Relaxed structures from a DFT study of Sc on Ga's site at the threading mixed (a+c) dislocation in GaN (P63mc)

They can include metastable forms and reference structures, such as a clean host or a free molecule. Learned potentials proposed many of the starting structures, and made any amorphous part.

The defect in the dipole's cell (Ga335N336Sc), relaxed in r2SCAN:
672
Lattice="19.2073 -19.3712 2.4399 18.9034 19.3712 -3.2153 0 0 10.3674" pbc="T T T"
N 16.976 11.98 -1.856
N 21.714 9.217 -1.776
N 20.181 11.981 -1.755
N 23.343 11.998 -1.795
N 15.535 14.823 -1.796
N 18.75 14.762 -1.654
N 21.932 14.763 -1.636
Ga 28.035 7.465 -1.52
Ga 13.694 10.138 -1.526
Ga 15.301 7.278 -1.37
Ga 26.449 10.173 -1.378
N 20.636 17.535 -1.432
N 17.469 17.564 -1.444
Ga 16.903 10.108 -1.264
Ga 15.364 12.933 -1.299
Ga 24.909 7.433 -1.208
Ga 23.3 10.163 -1.182
Ga 24.941 12.921 -1.188
Ga 26.612 4.728 -1.14
Ga 18.55 7.346 -1.136
Ga 21.755 7.392 -1.086
Ga 20.119 10.132 -1.145
Ga 18.586 12.894 -1.122
Ga 21.78 12.909 -1.089
Ga 17.175 15.689 -0.995
Ga 20.333 4.613 -0.911
Ga 23.502 4.658 -0.942
Ga 20.37 15.671 -0.936
Ga 28.604 2.098 -0.799
Ga 25.445 1.939 -0.697
Ga 19.087 18.446 -0.715
Ga 35.332 0.963 -0.64
Ga 32.18 1.247 -0.627
Ga 19.14 1.822 -0.621
Ga 22.297 1.87 -0.632
Ga 27.33 -0.756 -0.37
N 32.601 4.821 -0.403
Ga 21.056 -0.925 -0.292
Ga 24.209 -0.881 -0.323
N 7.078 4.64 -0.274
Ga 12.851 0.537 -0.124
Ga 34.171 3.775 -0.129
N 10.354 4.572 -0.104
N 8.862 7.392 -0.05
Ga 26.236 -3.628 0.024
Ga 9.882 0.841 0.033
Ga 6.731 0.913 0.04
Ga 3.566 0.919 0.05
N 10.527 10.194 0.122
N 31.518 -4.458 0.24
N 29.527 4.835 0.241
N 12.121 7.315 0.235
Ga 16.797 -3.798 0.317
Sc 29.701 -3.325 0.302
Ga 5.442 3.695 0.266
Ga 8.653 3.663 0.337
Ga 28.04 -6.332 0.372
N 13.723 4.4 0.416
N 27.97 7.489 0.421
N 13.73 10.161 0.445
Ga 7.209 6.468 0.462
Ga 11.927 3.572 0.565
Ga 31.19 4.192 0.629
N 15.332 7.273 0.602
N 26.402 10.193 0.566
N 12.207 -4.766 0.723
Ga 10.427 6.41 0.652
N 24.888 7.424 0.738
N 16.921 10.116 0.701
N 15.381 12.956 0.667
Ga 15.404 -6.584 0.83
Ga 31.327 -6.342 0.797
N 26.587 4.697 0.803
N 18.567 7.327 0.827
N 20.117 10.135 0.811
N 23.278 10.171 0.768
N 18.577 12.914 0.837
N 24.895 12.952 0.76
N 10.646 -7.429 0.877
N 17.129 4.499 0.932
Ga 29.595 6.638 0.869
N 21.759 7.377 0.868
Ga 12.084 9.197 0.886
N 21.752 12.93 0.865
N 33.516 -1.675 0.993
N 20.362 4.58 1.049
N 23.521 4.626 1.01
Ga 13.675 6.283 1.03
N 17.135 15.721 0.966
N 20.327 15.704 1.02
Ga 28.014 9.291 1.052
Ga 13.702 12.041 1.099
N 7.553 -7.379 1.23
Ga 13.851 -4.057 1.184
N 30.425 -1.272 1.167
N 28.716 2.011 1.166
Ga 15.283 9.164 1.203
N 19.038 18.49 1.24
Ga 12.28 -6.578 1.329
N 9.228 -4.661 1.263
Ga 33.161 -3.57 1.252
N 35.344 1.013 1.319
N 32.158 1.253 1.329
N 19.171 1.778 1.339
N 22.339 1.835 1.326
N 25.517 1.878 1.264
Ga 26.497 6.542 1.304
Ga 24.877 9.256 1.336
N 16.012 1.634 1.355
Ga 28.178 3.841 1.386
Ga 16.954 6.394 1.41
Ga 18.514 9.196 1.41
Ga 16.94 11.976 1.361
Ga 23.341 11.996 1.438
Ga 15.444 14.792 1.409
Ga 10.694 -9.231 1.49
N 6.163 -4.603 1.492
Ga 23.368 6.483 1.516
Ga 21.717 9.227 1.454
Ga 20.161 11.977 1.472
N 11.202 -1.983 1.562
N 24.251 -0.922 1.633
N 27.412 -0.862 1.605
Ga 15.601 3.507 1.589
Ga 20.19 6.449 1.55
Ga 18.705 14.743 1.567
Ga 21.905 14.748 1.593
N 8.059 -1.847 1.682
N 14.764 -1.368 1.705
N 17.906 -1.059 1.725
N 21.086 -0.965 1.665
Ga 35.142 -0.879 1.734
Ga 18.81 3.649 1.747
Ga 25.132 3.735 1.676
Ga 9.166 -6.498 1.774
Ga 10.833 -3.82 1.847
N 4.898 -1.829 1.758
Ga 32.041 -0.672 1.845
N 12.834 0.569 1.806
Ga 21.996 3.698 1.768
N 34.119 3.822 1.805
Ga 17.422 17.528 1.778
Ga 20.599 17.512 1.795
N 19.88 -3.75 2.023
N 23.042 -3.71 1.951
N 26.266 -3.68 1.997
N 3.591 0.944 2.006
N 6.755 0.941 1.995
N 9.896 0.883 1.985
Ga 23.982 0.952 2.043
Ga 27.194 1.03 1.978
N 23.066 -14.726 2.125
Ga 7.769 -3.705 2.131
Ga 17.672 0.828 2.106
Ga 20.811 0.91 2.079
Ga 30.48 1.894 2.123
Ga 33.825 1.956 2.109
N 19.896 -14.723 2.188
N 21.627 -6.487 2.193
N 24.822 -6.46 2.183
N 5.466 3.72 2.224
N 21.629 -11.981 2.272
N 24.826 -11.972 2.259
N 23.271 -9.225 2.268
N 26.486 -9.209 2.335
N 28.057 -6.44 2.342
N 16.776 -3.883 2.254
Ga 4.634 -3.689 2.253
Ga 14.656 0.575 2.251
N 8.683 3.699 2.299
N 16.78 -14.66 2.378
N 18.474 -11.97 2.428
N 20.095 -9.247 2.36
N 18.479 -6.537 2.372
N 29.593 -3.715 2.351
Ga 19.56 -1.884 2.441
Ga 22.724 -1.838 2.386
Ga 25.893 -1.794 2.366
Ga 29.047 -1.743 2.404
Ga 12.88 -1.399 2.406
Ga 9.706 -1.002 2.385
N 7.231 6.488 2.423
Ga 19.604 -18.455 2.52
Ga 16.395 -2.036 2.533
Ga 3.348 -0.923 2.488
Ga 6.521 -0.929 2.451
N 11.958 3.595 2.523
N 31.043 3.79 2.452
N 16.943 -9.251 2.615
N 10.463 6.429 2.619
Ga 21.473 -15.686 2.723
N 15.347 -11.921 2.74
Ga 21.501 -4.621 2.693
Ga 24.684 -4.58 2.675
Ga 11.563 1.699 2.718
Ga 2.039 1.845 2.731
Ga 8.384 1.818 2.728
Ga 5.21 1.851 2.712
Ga 18.336 -15.682 2.831
N 15.345 -6.558 2.769
N 31.355 -6.332 2.757
Ga 27.938 -4.556 2.833
N 29.543 6.552 2.807
Ga 20.063 -12.921 2.939
Ga 23.222 -12.909 2.856
Ga 21.699 -10.153 2.941
Ga 24.874 -10.129 2.921
Ga 23.244 -7.368 2.851
Ga 26.442 -7.34 2.916
Ga 18.395 -4.682 2.859
Ga 7.097 4.615 2.948
Ga 32.685 4.668 2.856
N 12.118 9.193 2.86
N 13.791 -9.234 3.005
Ga 20.094 -7.409 2.952
N 13.731 -3.78 3.002
N 13.735 6.294 3.008
N 27.97 9.254 2.993
Ga 18.556 -10.163 3.116
Ga 28.085 -10.117 3.053
Ga 10.358 4.531 3.109
N 13.726 12.055 3.073
Ga 16.941 -12.888 3.169
N 12.207 -11.884 3.19
Ga 16.975 -7.435 3.233
Ga 29.681 -7.287 3.17
N 33.105 -3.55 3.208
N 26.446 6.496 3.248
Ga 8.85 7.381 3.167
N 15.313 9.164 3.174
N 12.217 -6.524 3.269
Ga 15.323 -4.719 3.328
N 28.092 3.75 3.328
N 24.852 9.238 3.282
Ga 10.492 10.197 3.335
N 16.962 11.99 3.328
Ga 15.422 -10.131 3.441
N 10.637 -9.199 3.432
Ga 31.308 -4.427 3.367
N 16.98 6.375 3.376
Ga 12.079 7.296 3.445
N 18.529 9.192 3.371
N 21.712 9.217 3.408
N 20.175 11.984 3.429
N 23.34 11.998 3.388
N 15.478 14.837 3.382
N 15.538 3.517 3.527
Ga 29.666 4.778 3.51
N 20.18 6.426 3.507
N 23.336 6.453 3.466
N 18.732 14.767 3.528
N 21.925 14.764 3.548
Ga 13.847 -12.768 3.583
N 25.063 3.689 3.621
Ga 13.683 10.155 3.649
Ga 13.844 -7.438 3.666
N 9.106 -6.458 3.718
N 35.094 -0.824 3.689
N 18.766 3.619 3.704
N 21.943 3.657 3.721
Ga 13.76 4.415 3.651
Ga 28.034 7.463 3.667
N 17.447 17.569 3.737
N 10.738 -3.738 3.782
N 32.049 -0.581 3.784
Ga 15.298 7.284 3.812
Ga 26.449 10.171 3.806
N 20.628 17.536 3.752
Ga 12.268 -10.093 3.86
N 27.073 0.993 3.928
Ga 16.898 10.114 3.918
Ga 15.346 12.943 3.881
Ga 12.354 -4.723 3.969
N 20.75 0.86 4.032
N 23.9 0.9 3.997
N 30.293 1.389 3.955
Ga 26.608 4.725 4.047
Ga 18.548 7.348 4.047
Ga 24.908 7.432 3.976
Ga 20.117 10.133 4.038
Ga 23.299 10.163 4.002
Ga 24.94 12.921 3.995
Ga 10.711 -7.408 4.122
N 7.702 -3.657 4.077
N 17.62 0.787 4.056
N 33.83 2.076 4.058
Ga 17.083 4.551 4.144
Ga 21.755 7.391 4.097
Ga 18.579 12.898 4.061
Ga 21.777 12.909 4.095
N 4.58 -3.65 4.204
Ga 33.441 -1.75 4.19
N 14.617 0.547 4.184
Ga 23.502 4.654 4.241
Ga 17.152 15.694 4.181
Ga 20.362 15.672 4.246
N 22.658 -1.892 4.339
N 25.812 -1.849 4.317
N 28.941 -1.736 4.31
N 12.825 -1.328 4.342
N 9.646 -0.951 4.345
Ga 20.332 4.613 4.272
N 19.502 -1.941 4.396
N 3.295 -0.882 4.442
N 6.462 -0.882 4.406
Ga 28.571 2.09 4.393
N 19.624 -18.423 4.477
Ga 7.576 -7.377 4.471
Ga 9.256 -4.686 4.507
N 16.389 -2.116 4.484
Ga 35.332 0.961 4.546
Ga 25.445 1.923 4.48
Ga 19.078 18.448 4.468
N 21.442 -4.665 4.645
N 24.638 -4.619 4.635
Ga 32.218 1.223 4.575
Ga 15.987 1.71 4.577
Ga 19.14 1.822 4.562
Ga 22.297 1.867 4.551
N 21.488 -15.662 4.677
Ga 6.153 -4.618 4.728
Ga 30.295 -0.501 4.662
N 11.5 1.781 4.676
N 1.991 1.886 4.685
N 5.165 1.891 4.667
N 8.344 1.866 4.684
N 18.332 -15.651 4.781
N 23.23 -12.892 4.811
N 23.221 -7.387 4.807
N 18.314 -4.743 4.804
N 27.894 -4.564 4.793
Ga 11.149 -2.07 4.796
Ga 27.317 -0.785 4.819
N 32.55 4.764 4.785
N 20.05 -12.906 4.889
N 21.683 -10.153 4.892
N 24.88 -10.124 4.88
N 20.046 -7.433 4.9
N 26.448 -7.347 4.883
Ga 8.026 -1.88 4.909
Ga 14.736 -1.285 4.942
Ga 17.884 -0.998 4.947
Ga 21.055 -0.927 4.891
Ga 24.21 -0.888 4.86
N 7.077 4.642 4.91
N 28.111 -10.113 5.02
Ga 4.866 -1.852 4.987
N 16.899 -12.879 5.112
N 18.515 -10.169 5.061
N 29.717 -7.288 5.148
Ga 12.851 0.537 5.059
Ga 34.16 3.768 5.058
N 10.353 4.574 5.08
N 8.863 7.399 5.134
Ga 18.083 -17.517 5.236
N 16.902 -7.474 5.176
Ga 23.01 -3.679 5.177
Ga 26.205 -3.63 5.222
Ga 9.881 0.842 5.217
Ga 3.564 0.919 5.234
Ga 6.73 0.913 5.224
N 15.204 -4.812 5.265
N 31.327 -4.4 5.34
Ga 19.864 -3.712 5.256
N 10.531 10.212 5.308
Ga 19.945 -14.761 5.423
Ga 23.101 -14.752 5.355
N 15.356 -10.167 5.383
Ga 21.626 -6.463 5.426
Ga 24.804 -6.429 5.41
Ga 29.473 -3.584 5.442
Ga 5.441 3.697 5.45
N 29.551 4.806 5.44
N 12.12 7.318 5.419
N 13.755 -12.862 5.523
Ga 21.658 -11.993 5.505
Ga 24.837 -11.977 5.486
Ga 23.277 -9.215 5.498
Ga 16.796 -3.8 5.501
Ga 8.652 3.665 5.521
Ga 16.842 -14.729 5.614
Ga 20.119 -9.242 5.597
Ga 26.474 -9.191 5.559
N 13.768 -7.478 5.606
Ga 18.499 -6.512 5.614
Ga 28.019 -6.38 5.58
N 13.721 4.401 5.598
Ga 7.21 6.472 5.646
N 27.978 7.479 5.605
N 13.735 10.156 5.622
Ga 18.52 -11.996 5.666
Ga 11.926 3.573 5.749
N 26.406 10.19 5.75
N 12.206 -10.133 5.799
Ga 10.427 6.412 5.836
N 15.332 7.271 5.784
Ga 16.985 -9.27 5.858
Ga 31.288 -6.289 5.935
N 12.207 -4.768 5.906
Ga 31.178 4.062 5.891
N 24.888 7.426 5.921
N 16.923 10.114 5.883
N 15.393 12.958 5.852
N 24.897 12.95 5.944
Ga 15.398 -11.98 5.986
Ga 15.402 -6.586 6.015
N 26.585 4.703 5.988
N 18.566 7.327 6.01
N 20.118 10.134 5.994
N 23.279 10.171 5.951
N 18.583 12.915 6.021
N 21.755 12.93 6.048
N 10.646 -7.432 6.061
N 17.127 4.499 6.115
Ga 29.604 6.616 6.055
N 21.757 7.379 6.051
Ga 12.084 9.199 6.071
N 17.165 15.727 6.143
Ga 13.847 -9.266 6.249
N 33.462 -1.666 6.159
N 20.358 4.582 6.232
N 23.513 4.632 6.191
Ga 13.674 6.283 6.214
Ga 28.018 9.284 6.235
N 20.337 15.705 6.202
N 28.634 2.025 6.332
Ga 13.732 12.012 6.288
Ga 12.274 -11.926 6.433
N 7.552 -7.38 6.414
N 9.227 -4.662 6.446
Ga 13.85 -4.058 6.368
Ga 33.094 -3.554 6.411
N 25.476 1.897 6.437
Ga 15.288 9.157 6.387
N 19.047 18.493 6.421
Ga 12.28 -6.579 6.513
N 35.343 1.026 6.508
N 32.229 1.352 6.497
N 16.01 1.634 6.539
N 19.165 1.779 6.521
N 22.325 1.839 6.508
Ga 26.497 6.544 6.488
Ga 24.878 9.257 6.519
Ga 16.951 11.971 6.546
N 30.28 -0.494 6.573
Ga 28.179 3.848 6.581
Ga 16.955 6.392 6.594
Ga 18.515 9.194 6.593
Ga 21.718 9.228 6.638
Ga 23.343 11.996 6.622
Ga 15.509 14.79 6.604
Ga 10.694 -9.233 6.676
N 6.161 -4.603 6.676
N 11.201 -1.983 6.746
N 27.307 -0.797 6.743
Ga 20.189 6.45 6.734
Ga 23.366 6.487 6.699
Ga 20.165 11.975 6.655
N 21.075 -0.964 6.848
N 24.224 -0.913 6.814
Ga 15.6 3.507 6.773
Ga 18.724 14.742 6.752
Ga 21.911 14.748 6.777
N 4.894 -1.829 6.942
N 8.057 -1.847 6.866
N 14.762 -1.369 6.888
N 17.901 -1.06 6.908
Ga 35.126 -0.867 6.914
Ga 18.808 3.65 6.93
Ga 25.122 3.748 6.858
Ga 9.166 -6.499 6.958
Ga 10.833 -3.821 7.03
Ga 32.098 -0.593 7.037
N 12.832 0.568 6.989
Ga 21.991 3.701 6.951
N 34.139 3.864 6.992
Ga 17.438 17.532 6.965
Ga 20.606 17.513 6.979
N 23.027 -3.709 7.133
N 18.037 -17.464 7.19
N 19.874 -3.751 7.207
N 26.221 -3.652 7.179
N 3.59 0.944 7.189
N 6.755 0.941 7.179
N 9.895 0.883 7.168
Ga 23.96 0.959 7.226
Ga 27.126 1.066 7.165
Ga 30.341 1.457 7.186
N 23.065 -14.725 7.309
Ga 7.767 -3.705 7.315
N 29.429 -3.487 7.338
Ga 17.669 0.828 7.29
Ga 20.803 0.911 7.263
Ga 33.84 2.009 7.314
N 19.892 -14.724 7.372
N 24.828 -11.967 7.444
N 21.626 -6.488 7.378
N 24.823 -6.453 7.368
N 16.773 -3.885 7.438
Ga 4.631 -3.689 7.436
Ga 28.97 -1.606 7.443
Ga 14.654 0.575 7.435
N 5.467 3.721 7.407
N 21.627 -11.981 7.456
N 20.093 -9.25 7.544
N 23.271 -9.223 7.452
N 26.492 -9.191 7.521
N 28.072 -6.382 7.543
N 8.683 3.699 7.483
N 16.768 -14.667 7.558
N 18.469 -11.974 7.611
N 18.476 -6.541 7.557
Ga 19.553 -1.885 7.625
Ga 22.71 -1.837 7.569
Ga 25.864 -1.774 7.561
Ga 12.878 -1.399 7.589
Ga 9.705 -1.002 7.569
Ga 6.519 -0.929 7.634
N 7.233 6.49 7.606
Ga 19.603 -18.456 7.704
Ga 16.392 -2.037 7.717
Ga 3.345 -0.923 7.671
N 11.958 3.595 7.706
N 31.067 3.79 7.711
N 16.937 -9.26 7.799
N 10.463 6.429 7.802
Ga 21.471 -15.686 7.906
N 15.329 -11.942 7.926
N 31.383 -6.32 7.928
Ga 21.494 -4.622 7.878
Ga 24.669 -4.573 7.862
Ga 11.562 1.699 7.901
Ga 2.04 1.845 7.915
Ga 8.383 1.818 7.911
Ga 5.209 1.851 7.896
Ga 18.33 -15.682 8.015
Ga 23.222 -12.907 8.04
Ga 23.246 -7.367 8.036
N 15.343 -6.561 7.953
Ga 18.391 -4.685 8.043
Ga 27.931 -4.457 8.02
Ga 32.679 4.703 8.03
N 29.542 6.563 7.99
N 12.122 9.192 8.043
Ga 20.06 -12.921 8.123
Ga 21.7 -10.153 8.125
Ga 24.879 -10.12 8.106
Ga 20.093 -7.411 8.136
Ga 26.454 -7.314 8.106
Ga 7.098 4.616 8.131
Ga 28.088 -10.107 8.237
N 13.788 -9.239 8.188
N 13.731 -3.782 8.186
N 13.736 6.292 8.192
N 27.97 9.257 8.176
Ga 18.553 -10.166 8.299
Ga 10.358 4.531 8.292
Ga 8.852 7.383 8.35
N 13.757 12.024 8.257
Ga 16.935 -12.893 8.353
N 12.202 -11.892 8.371
Ga 16.972 -7.441 8.416
Ga 29.687 -7.264 8.359
N 33.187 -3.534 8.383
N 26.446 6.5 8.432
N 15.322 9.153 8.358
N 12.217 -6.526 8.453
Ga 15.321 -4.722 8.512
N 28.094 3.758 8.518
N 24.852 9.239 8.466
Ga 10.495 10.201 8.516
Ga 15.414 -10.145 8.624
N 10.638 -9.203 8.616
N 16.983 6.371 8.56
N 23.335 6.456 8.649
Ga 12.08 7.294 8.628
N 18.533 9.188 8.554
Ga 31.586 -4.549 8.685
N 15.539 3.516 8.712
Ga 29.682 4.77 8.663
N 20.181 6.426 8.691
Ga 13.824 -12.809 8.761
Ga 13.843 -7.443 8.849
N 25.06 3.701 8.804
Ga 13.761 4.414 8.835
N 9.107 -6.46 8.901
N 35.115 -0.819 8.866
N 18.767 3.618 8.888
N 21.943 3.66 8.905
Ga 12.268 -10.102 9.044
N 10.738 -3.739 8.965
N 32.094 -0.571 8.958
N 27.068 1.037 9.127
N 30.302 1.376 9.132
Ga 12.354 -4.725 9.152
N 17.621 0.787 9.24
N 20.75 0.862 9.217
N 23.901 0.91 9.183
Ga 10.711 -7.411 9.305
N 7.703 -3.657 9.26
N 28.862 -1.602 9.325
N 33.824 2.085 9.27
Ga 17.085 4.55 9.329
N 4.585 -3.65 9.387
Ga 33.474 -1.724 9.409
N 14.617 0.547 9.368
N 22.658 -1.887 9.524
N 25.812 -1.825 9.517
N 12.826 -1.328 9.525
N 9.648 -0.952 9.528
N 19.503 -1.939 9.58
N 3.299 -0.881 9.625
N 6.464 -0.883 9.59
N 19.624 -18.422 9.66
Ga 7.578 -7.38 9.654
Ga 9.257 -4.688 9.69
N 16.39 -2.115 9.668
N 21.446 -4.662 9.83
N 24.644 -4.609 9.822
Ga 30.294 -0.528 9.781
Ga 15.988 1.71 9.761
N 21.49 -15.662 9.86
Ga 6.156 -4.619 9.912
N 11.501 1.78 9.859
N 1.993 1.887 9.868
N 5.166 1.891 9.851
N 8.344 1.865 9.868
N 18.338 -15.646 9.964
N 23.233 -12.891 9.994
N 23.227 -7.383 9.991
N 18.317 -4.74 9.987
N 27.939 -4.502 9.983
Ga 11.15 -2.071 9.979
N 20.055 -12.903 10.072
N 21.687 -10.15 10.076
N 24.886 -10.119 10.063
N 20.05 -7.429 10.084
N 26.462 -7.333 10.067
Ga 8.027 -1.881 10.092
Ga 14.736 -1.285 10.126
Ga 17.884 -0.997 10.13
N 18.52 -10.163 10.244
N 28.115 -10.109 10.203
Ga 4.869 -1.852 10.17
N 16.91 -12.863 10.295
N 29.739 -7.276 10.33
Ga 18.086 -17.512 10.42
N 16.906 -7.468 10.359
N 15.206 -4.81 10.449
Ga 19.866 -3.71 10.439
Ga 23.016 -3.674 10.361
Ga 23.103 -14.751 10.538
Ga 19.95 -14.758 10.606
N 15.362 -10.154 10.564
Ga 21.631 -6.46 10.609
Ga 24.812 -6.422 10.591
N 13.767 -12.829 10.7
Ga 21.661 -11.99 10.688
Ga 24.84 -11.974 10.669
Ga 23.281 -9.211 10.681
Ga 26.481 -9.181 10.74
Ga 16.857 -14.71 10.801
Ga 20.124 -9.238 10.78
N 13.77 -7.474 10.789
Ga 18.502 -6.508 10.797
Ga 18.528 -11.987 10.85
N 12.206 -10.127 10.984
Ga 16.991 -9.263 11.04
Ga 15.407 -11.965 11.164
Ga 13.849 -9.263 11.431
Ga 12.275 -11.921 11.613
N 18.038 -17.461 12.374
